Simulation summary

C15 ScAl2 in No. 227, +1.5% equibiaxial strain in (001) by DFT (LDA) → atomic volume 17.7 Å³/atom
monoclinic Ag5CuSn2 in No. 6, -1% strain applied along the [010] axis by DFT-PBEsol → atomic volume 17.5 Å³/atom
orthorhombic Hf2ZrTiO8 in No. 21, +1.5% equibiaxial strain in (001) by DFT-PBE (remark: doubtful) → directional harmonic mean hole mass ⟨1/m_h*⟩⁻¹ 2.358 m0
monoclinic AgCu3As4S4 in No. 6 by PET-OMat-S (machine-learned potential) → E_f -0.14 eV per atom
orthorhombic Si3Ge5 in No. 25, +0.75% equibiaxial strain in (100) by DFT-PBEsol → atomic volume 22.1 Å³/atom
orthorhombic manganese molybdate (MnMoO4) in No. 65, +1% equibiaxial strain in (010) by DFT (LDA) → electronic DOS in a window of about ±0.2 eV centered on the Fermi energy 0.518 states/eV per atom, spin polarisation in the vicinity of the Fermi level -47.34 %, maximum site-projected spin moment 2.161 μ_B, half-trace of the in-plane stress tensor (compression negative) 6.525 GPa
rhombohedral GaBP2 in No. 160, +1.6% equibiaxial strain in (0001) by PET-OMat-S (machine-learned potential) → E(ε) − E(0) 5.383 meV/atom, half-trace of the in-plane stress tensor (compression negative) 3.294 GPa
half-Heusler TaFeSb in F-43m, +3% uniaxial strain along [110] by DFT-PBE (remark: without LO-TO splitting) → highest optical phonon frequency at Γ 270 cm-1
Cd3SSeTe in P3m1 by DFT-PBE → E_f -0.54 eV per atom
hexagonal TiReS2Te2 in No. 187, 1 GPa by rev-vdW-DF2 → electronic DOS in a window of about ±0.2 eV centered on the Fermi energy 0.919 states/eV per atom
trigonal PbCdSe2 in No. 156 by DFT-r2SCAN → unit-cell edge length a 4.359 Å, c-axis lattice parameter 8.199 Å, mass per unit volume 5.877 g/cm^3, mean distance to the closest neighbouring atom 2.728 Å
Cd4ZnTe5 in Imm2, -1% biaxial strain in the (001) plane by DFT-r2SCAN → unit-cell edge length a 4.519 Å, b 22.66 Å, c-axis lattice parameter 6.556 Å, mass per unit volume 5.704 g/cm^3, mean distance to the closest neighbouring atom 2.757 Å, d_min(Te–first shell) 2.647 Å
rhombohedral Nb5C2N3 in No. 166, +2% equibiaxial strain in (10-10) by PET-OMAD-S (machine-learned potential) → E(ε) − E(0) 11.40 meV/atom, half-trace of the in-plane stress tensor (compression negative) 8.446 GPa
orthorhombic Ag2CuSn in No. 31 by CHGNet 0.3.0 (machine-learned potential) → atomic volume 17.8 Å³/atom
rhombohedral CrFeO3 in No. 155, +0.75% equibiaxial strain in (11-20) by PW91 → maximum site-projected spin moment 3.800 μ_B
orthorhombic WPtSi in No. 63 by DFT-r2SCAN → atomic volume 14.9 Å³/atom
monoclinic MgZn3O4 in No. 8 by DFT-r2SCAN → atomic volume 11.9 Å³/atom
Bi2Te3, sheet by PBE+D3(BJ) → CBM depth below vacuum 4.37 eV
trigonal Ge2Y2Te5 in No. 164, -3% equibiaxial strain in (0001) by rev-vdW-DF2 → unit-cell edge length a 4.167 Å, c-axis lattice parameter 17.76 Å, mass per unit volume 5.976 g/cm^3, mean distance to the closest neighbouring atom 2.959 Å, d_min(Ge–first shell) 2.960 Å, longest Ge bond length in the first coordination shell 2.984 Å
hexagonal La3AgGeS7 in No. 173, -2% equibiaxial strain in (0001) by HSE06@PBE → calculated lowest direct band-gap energy E_dir 3.347 eV; vs measured: unstrained La3AgGeS7 (hexagonal, P63): band gap 2.5 eV
SnGeTe2 in Pmc21 by MS2 → electronic DOS in a window of about ±0.2 eV centered on the Fermi energy 0.025 states/eV per atom
rhombohedral CrWN2 in No. 166 by DFT-HSE06 (remark: not the ground state) → maximum site-projected spin moment 2.455 μ_B
orthorhombic In2GaN2As in No. 44 by DFT-PBE (remark: doubtful: it includes the strain energy of another functional's geometry) → E_f -0.01 eV per atom
tetragonal WSi2 in I4/mmm, -1% biaxial strain in the (100) plane by WC → electronic DOS in a window of about ±0.2 eV centered on the Fermi energy 0.083 states/eV per atom
Sn2SSe in Amm2 by DFT (LDA) (remark: doubtful: it includes the strain energy of another functional's geometry) → E_f -0.38 eV per atom
marcasite-type FeP2 in Pnnm, +1.5% biaxial strain in the (001) plane by DFT-PBEsol (remark: doubtful) → directional harmonic mean hole mass ⟨1/m_h*⟩⁻¹ 3.590 m0, E(ε) − E(0) 8.896 meV/atom
hexagonal Sc2In in No. 194, +0.5% equibiaxial strain in (11-20) by MACE-MPA-0 (machine-learned potential) → atomic volume 23.5 Å³/atom
tetragonal La4AgHgCu2Sb8 in No. 121, -1% strain applied along the [001] axis by DFT-PBE (remark: doubtful) → electronic DOS in a window of about ±0.4 eV centered on the Fermi energy 0.218 states/eV per atom, E(ε) − E(0) 0.509 meV/atom
SrPbTi2O6 in Amm2, -1% biaxial strain in the (001) plane by DFT-PBEsol → unit-cell edge length a 3.854 Å, b 7.699 Å, c-axis lattice parameter 8.179 Å, mass per unit volume 6.658 g/cm^3, mean distance to the closest neighbouring atom 2.011 Å, d_min(Pb–first shell) 2.484 Å
orthorhombic Ni2GeSi in No. 31, -3.6% strain applied along the [100] axis by SevenNet-0 (machine-learned potential) → E(ε) − E(0) 1.175 meV/atom, tension-positive uniaxial stress -0.756 GPa
rhombohedral InGaO3 in No. 160, fixed InAlO3 cell by DFT-PBE → mean distance to the closest neighbouring atom 1.920 Å, average nearest-neighbor distance at the 6-coordinate Ga site 1.899 Å
vanadium diselenide (VSe2), 2D sheet, uniaxial strain of +3% parallel to the shortest primitive vector, no Poisson relaxation by DFT-PBEsol (remark: doubtful) → total magnetic moment per atom 0.24 μB per atom